Formula  Symmetry  Case  Method  Remark  ²⁹Si Fermi contact term [MHz]  b(²⁹Si) (A∥ = a + 2b) [MHz]
3C-SiC  F-43m  O on C's site, 3C polytype, charge +1, spin 1/2, about Td symmetry, nucleus: Si with 4 C at 1.87 to 1.89 Å, 3.09 Å from the atom with the most spin, mean of 12 alike  PBEsol on HSE06 geometries  the cell is far too small for this state; the isotropic part lacks core polarization  -0.64  -0.63